At the r2SCAN on HSE06 geometries level, the complex formed by a missing gallium atom and interstitial fluorine in GaN (charge -1, spin 1/2, about C1 symmetry, nucleus: Ga with 4 N at 1.91 to 1.96 Å, 1.91 Å from the atom with the most spin) shows a quadrupole coupling eQVzz/h of ⁶⁹Ga of 14.4 MHz and a net spin on the atom (in its Voronoi cell) of -0.006 electrons.